DFT results

r2SCAN+rVV10 predicts that KYGeCl6 (P-31c) has an incompressibility of 19 GPa.

r2SCAN+rVV10 predicts that Ba5AuBi2O (P4/mmm) has an average volume per atom of 37.6 Å³/atom.